Calculated properties

substitutional Si on one Al site 1.1 Å below the Al-terminated Al$_{3}$Ta(110) surface
functional: rev-vdW-DF2
remark: this method missed its lab check on pure metals
substitution energy E$_{sub}$ (Si on the Al site, elemental solid reference states): 0.13 eV
seg. energy (ref. like site at depth 4.0 Å, negative favors this site): 0.01 eV

pristine rhodium (111) substrate, C atom (in C4H12N2Si; bonded to 3 H and N; one of 4 alike) of reacted SiH2(NMe2)2 (split into C4H12N2Si (on Rh) and 2 × H (on Rh)), adsorption density 1.01 nm⁻²
functional: r2SCAN ΔSCF on r2SCAN+rVV10 geometries
remark: not checked against measurements; other products may be lower
initial-state part of the C 1s shift (relative to C bonded to 3 H and N in gaseous SiH2(NMe2)2, after adding the adsorbate-free surface's work function): 1.57 eV

(0001)-cut slab of B4 (wurtzite, P63mc) AlN with 6 cationic layers and vacuum on both sides, 2×2 slab, positive and negative faces covered with OH⁻ and H⁺, respectively, at 3 per 33 Å² each
functional: PBEsol on r2SCAN+rVV10 geometries
remark: not checked against measurements
surface energy per unit area (mean of both faces, relative to the crystal and free H2O at 0 K): -0.1 J/m²
0 K formation energy E$_{form}$ relative to wurtzite bulk (P63mc) and H$_{2}$O(g): -19.1 meV per cation
energy of reaction of the pristine film with H$_{2}$O, per charge pair formed on its faces (negative if exothermic): -5.161 eV

gas-phase dissociative ionization e⁻ + InF3(thf) → InF2(thf)⁺ + F + 2 e⁻, thf: tetrahydrofuran
functional: PBE0-D3(BJ)//ωB97X-D3(BJ)
remark: not checked against measurements
thermochemical threshold at 0 K: 11.82 eV

amorphous indium gallium zinc oxide with an atomic ratio of In:Ga:Zn = 5:1:6, In atom (bonded to 6 O; 2.97 Å from the defect) at an O vacancy holding two H (charge +2; as one H on metal and a hydroxyl; the missing O was bonded to 3 In; nearest metals In at 2.0 Å, In at 2.3 Å, In at 2.6 Å, In at 2.9 Å and In at 3.3 Å)
functional: HSE06 on r2SCAN geometries
remark: such values missed their lab check, which had only other elements; a learned potential made the glass
C_Q(¹¹⁵In): 138 MHz

amorphous indium gallium zinc oxide with an atomic ratio of In:Ga:Zn = 10:1:1, O atom (bonded to 4 In; 3.27 Å from the defect) at interstitial H (charge +1; as a hydroxyl; nearest metals Ga at 2.4 Å, In at 2.6 Å, In at 2.9 Å, In at 3.1 Å and In at 3.3 Å)
functional: HSE06 on r2SCAN geometries
remark: such values missed their lab check; a learned potential made the glass; includes a lasting rearrangement of the glass; the sign means little, as η is near 1
C_Q(¹⁷O): -1.25 MHz

fluorinated alpha-Al$_{2}$O$_{3}$(0001), 15.3 F/nm², reaction Al(OCH3)3* → Al vacancy + Al(OCH3)3(g) at a top Al atom (originally bonded to 3 O and 3 F), 1.37 nm² supercell
functional: RPBE//r2SCAN+rVV10
remark: not checked against measurements; a state may be metastable
etch product desorption energy: 1.93 eV

F_O in a-InGaZnO$_{4}$, where the host O had bonds of 1.84 Å to Ga, 1.96 Å to Zn and 2.19 Å to In
functional: r2SCAN
remark: a learned potential made the glass; not checked against measurements; one site in one model
energy change on filling the oxygen vacancy from ½F$_{2}$ (charge 0 before and +1 after, Fermi level at the conduction band edge, negative if favourable): -5.22 eV
energy change on filling the oxygen vacancy from ½F$_{2}$ (charge +2 before and +1 after, Fermi level at the conduction band edge, negative if favourable): -4.24 eV

rhombohedral NbLiO$_{3}$ [R3c], Cl$_{\mathrm{O}}$
functional: HSE06
remark: the host's gap is unsure; this method missed its lab check
E(1+/0) - E$_{VBM}$: 4.54 eV
E$_{CBM}$ - E(1+/0): 0.69 eV

zinc-blende InP [F-43m], Ru$_{\mathrm{In}}$, charge state +1
functional: HSE06 (partly with r2SCAN force constants) + T-matrix
remark: not checked against measurements; the defect's scattering is probably a little low; a weak resonance can come from the cell's size; from a small supercell, whose images affect the defect strongly
resonance frequency for phonon scattering: 3.0 THz

clean (0001) surface of ruthenium, (cyclopentadienyl)trimethoxohafnium adsorbed on a full inhibitor layer of aniline (bound by aniline → C6H6N* + ½ H2; 1.9 per nm²), surface cell area 1.57 nm²
functional: transition-state theory on optB88-vdW//r2SCAN+rVV10
remark: not checked against measurements; with estimated vibrations
Arrhenius activation energy for molecular desorption (250 °C): 1.14 eV
lg(k$_{des}$/s⁻¹), molecular desorption, T = 150 °C: 9.4
lg(k$_{des}$/s⁻¹), molecular desorption, T = 250 °C: 12.1

clean NiSi(010) slab (Miller indices referred to the Pnma cell with b shortest), surface Si atom (bonded to 2 Ni and Si, and to 2 O of the adsorbate; 0.3 Å above the adsorbate-free surface's top heavy atom) beside reacted O3 (split into O (on Si) and 2 × O (on Ni and Si)), adsorption density 0.89 nm⁻²
functional: r2SCAN+rVV10
remark: the thin slab distorts; the surface is metastable, as it has a lower form; other products may be lower
smallest bonded Si–Ni distance: 2.40 Å
length of the longest silicon–nickel bond: 2.42 Å
silicon–silicon bond length: 2.50 Å
d$_{min}$(Si_surf–O_ads): 1.63 Å
length of the longest silicon–oxygen bond to the adsorbed species: 1.71 Å